DFT results

- GeSi4H2 (space group P-3m1): r²SCAN+D4 magnetic moment 0.0 μ_B/atom
- NaTlCu12Al16Th2O48 (space group Cmmm): DFT-r2SCAN modulus of rigidity (G) 138 GPa, E-modulus 344 GPa
- NaFeO3 (space group Imma): r²SCAN+U magnetic moment 0.9 μ_B/atom
- Ra(NO3)2 (radium nitrate) (space group P-1): DFT-HSE06 calculated band-gap energy 5.1 eV
- rock-salt indium mononitride (space group Fm-3m): r²SCAN+rVV10 enthalpy of formation 0.0 eV atom⁻¹ [experiment: InN (P63mc): formation enthalpy = -4.8 kcal/mol (298 K)]
- Li6MgHf2Zr2N8 (space group R-3m): DFT-HSE06 calculated smallest direct band-gap energy Eg,dir 3.51 eV, calculated E_gap with SO coupling 2.59 eV
- Cu2S (space group P6322): DFT-r2SCAN enthalpy of formation -0.2 eV atom⁻¹ [experiment: Cu2S (chalcocite, P21/c): formation enthalpy = -79.5 kJ/mol (298.15 K)]
- Cu7Zr16N16Se12 (space group R3m): DFT-r2SCAN magnetic moment 0.0 μ_B/atom
- Sr3SbI3 (space group I4_132): DFT-r2SCAN magnetic moment 0.0 μ_B/atom
- tolovkite (IrSbS) (space group P213): r²SCAN+rVV10 enthalpy of formation -0.6 eV atom⁻¹
- Mg4InGa7Te16 (space group P-4), (112) surface: DFT-r2SCAN surface energy σ 0.4 J/m²
- Ag15InSn7TcSe8S16 (space group P1): r²SCANh crystallographic density Dx 5.14 g/cc, formation energy ΔEcp relative to the most competing phases 62 meV per atom